Simulation summary

Task: estimate the HSE06@PBE result for defect chalcopyrite cadmium gallium selenide (I-4, tetragonal) (under biaxial strain of +1% in the (110) plane).
Answer: theoretical smallest direct gap 2.183 eV
In the lab, unstrained CdGa2Se4 (I-4) shows a smallest direct gap of 2.5 eV (photoconductivity).

Task: estimate the PBE0@PBE result for AlB<sub>3</sub>N<sub>4</sub> (Imm2, orthorhombic).
Answer: theoretical smallest direct gap 5.031 eV